Simulation summary

According to PBEsol, AuAgBeSiS$_4$ [I-4] (remark: doubtful: the cell is unstable against strain in DFT) has an elastic stiffness coefficient c$_{11}$ of 111.0 GPa, an elastic stiffness coefficient c$_{12}$ of 80.55 GPa, an elastic stiffness coefficient c$_{13}$ of 70.28 GPa, an elastic stiffness coefficient c$_{33}$ of 103.1 GPa and an elastic stiffness coefficient c$_{44}$ of -63.51 GPa.
At the r²SCAN level, NbAu2Ag [P4/mmm] shows a room-temperature resistivity of 14.9 μΩ-cm.
According to r²SCAN, PbHgSeTe [P3m1] has a formation energy from the elements of -0.27 eV/atom.
At the r²SCAN level, SrCuSi [P63/mmc] shows a room-temperature resistivity of 21.7 μΩ-cm.
According to r²SCAN-L, Al$_2$InNAs$_2$ [Immm] has a DOS near E$_F$ (about ±0.2 eV) of 0.271 states/eV per atom.
According to HSE06, AlAgAuY [Imm2] has a computed bandgap of 0.00 eV.
According to PET-MAD-S 1.6 (machine-learned potential), Ba$_4$SbTe$_2$Cl [I4/mmm] has a B$_0$ of 28 GPa.
At the r²SCAN level, Ga$_3$InSb$_3$As [P3m1] shows a DOS near E$_F$ (about ±0.2 eV) of 0.042 states/eV per atom.
At the r²SCAN level, chalcopyrite GaCuS$_2$ shows a minimum optical phonon frequency ω$_{min}$ at the Γ point (imaginary modes negative) of 83.69 cm-1.
At the HSE06 level, Zn$_3$Cd$_4$S$_6$Se [R3m] (biaxially strained by +1% in the (0001) plane) shows a strain component in the direction normal to (0001) of -0.718 %.
According to PBEsol+DMFT, MoTa$_2$N$_3$ [R32] has a maximum dynamically screened moment of a d shell in the paramagnetic state of 0.092 Bohr magnetons, a highest instantaneous on-site magnetic moment of the d electrons of 1.656 Bohr magnetons and a quasiparticle mass enhancement factor m*/m$_b$ of 1.058.
According to PBEsol, Ga$_2$V$_3$TaC$_2$ [P3m1] (remark: without LO-TO splitting) has a highest-frequency Γ mode without LO–TO splitting of 710 cm-1.
At the optB88-vdW level, HfTi2C3 [P-3m1] shows a DOS near E$_F$ (about ±0.4 eV) of 0.148 states/eV per atom.
At the HSE06 level, PtRuO$_4$ [Cmmm] (biaxially strained by -2.4% in the (001) plane) (remark: doubtful: the run may have ended in a false, metastable or unconverged electronic or spin state; without LO-TO splitting) shows a highest-frequency Γ mode without LO–TO splitting of 832 cm-1.
According to SCAN+rVV10, Zn$_2$YGe [P4/mmm] has a mean atomic volume of 18.1 Å³ per atom.
According to r²SCAN+rVV10, Ni$_5$SbTe$_2$ [I4/mmm] (under 2 GPa) has a volume strain ε$_V$ of -3.501 %.
According to r²SCAN, AuSc$_2$Ga [Fm-3m] has a mean atomic volume of 19.2 Å³ per atom.
According to HSE06, TiCu$_2$S$_3$ [C2/m] has a formation energy from the elements of -0.91 eV/atom.
According to WC, InKS [P2$_1$/m] has a computed minimum direct energy gap of 1.219 eV.
At the PBEsol level, ZnMgSi [P-62m] shows a DOS near E$_F$ (about ±0.2 eV) of 0.278 states/eV per atom.
At the HSE06+D3(BJ) level, NbTaCSe$_2$ [C2/m] shows a DOS near E$_F$ (about ±0.4 eV) of 0.170 states/eV per atom and a formation energy referenced to the R-3m phases of Nb$_2$CSe$_2$ and Ta$_2$CSe$_2$ of -2.501 meV atom⁻¹.
According to PBEsol, AuZr [P4/mmm] (using the TiAu cell parameters) has a DOS near E$_F$ (about ±0.2 eV) of 0.717 states/eV per atom, an average electron speed at the Fermi level of 6.914 10⁵ m/s, a ħω_p (directional average) of 8.045 eV, an ω$_p$ (basal plane) of 8.429 eV, a Drude plasma frequency for light polarized along c of 7.216 eV and an orientation-averaged ρλ product of 5.870 10⁻¹⁶ Ω m².
At the SevenNet-0 (machine-learned potential) level, Ni$_4$PdSc [F-43m] (uniaxial strain ε = -1.5% along [110]) shows a minimum optical phonon frequency ω$_{min}$ at the Γ point (imaginary modes negative) of 80.39 cm-1.
According to HSE06, Ca2ZnO2ClBr [I4mm] (on the lattice of Sr2ZnO2ClBr) has a computed bandgap of 3.24 eV.